| formula | space group | case | functional | remark | change of the net moment by a vacancy [μB] |
|---|---|---|---|---|---|
| tantalum tungsten carbide (TaW₇C₈) | No. 187 | neutral missing C atom (v_C) | r²SCAN | - | 0.00 |
| La2TbAu2As4 | C2/m | neutral Tb vacancy | r²SCAN | 4f moments left out | 0.00 |
| molybdenum nickel gallium nitride (Mo₆Ni₃GaN₂) | No. 5 | neutral missing N atom (v_N) | r²SCAN | - | 0.00 |
| Cu2 S4 Si1 Zn1 | No. 7 | neutral missing S atom (v_S) | r²SCAN | - | 0.00 |
| strontium iridium beryllium boride (SrIr₂BeB) | No. 107 | neutral missing Sr atom (v_Sr) | r²SCAN | - | 0.00 |
| La1 O6 Sc1 Sr1 Ti1 | No. 7 | neutral missing O atom (v_O) | r2SCAN+U | - | 2 |
| monoclinic CoGeO₃ | - | neutral missing O atom (v_O) | r2SCAN+U | - | 0.00 |
| H1 K1 Te1 Zn1 | No. 186 | neutral missing Zn atom (v_Zn) | r2SCAN+rVV10 | - | 0.00 |
| ZrAuIn intermetallic | No. 216 | neutral missing In atom (v_In) | LDA | - | 0.00 |
| Lu₄Cu₃Ag intermetallic | No. 229 | neutral missing Cu atom (v_Cu) | r²SCAN | - | 0.00 |
| lithium bismuth oxide (LiBi₃O₈) | No. 65 | neutral missing Bi atom (v_Bi) | r2SCAN+rVV10 | - | 0.00 |
| scandium indium gallium nitride (ScIn₂GaN₄) | No. 31 | neutral missing Ga atom (v_Ga) | r²SCAN | - | 1 |